We ran DFT-r2SCAN on sodium disilicate (Na2Si2O5) (Ccc2) and found that its CBM effective mass is 0.51 m₀.
When WTaAg2 (Imm2) (at 12 GPa) is calculated with DFT-PBEsol (remark: doubtful: the cells may differ in a second way, such as a distortion that only some of them made, so their differences needn't come from the stated change), the D(E) averaged from about 0.2 eV below to about 0.2 eV above EF is 0.803 states/eV per atom and the average band velocity magnitude at EF is 3.603 10⁵ m/s.